According to GFN1-xTB (tight binding), SnSi₅C₆ (P3m1) ((0001) biaxial strain, ε∥ = -2.4%, ε⊥ = 0) has a mean electron mass of 0.86 electron masses.
At the LDA level, ordered Al₀.₅In₀.₅N (R3̄m) (+2.25% uniaxial strain parallel to [0001]) shows an energy relative to the unstrained cell of 7.099 meV/atom and a uniaxial stress, positive in tension of 10.16 GPa.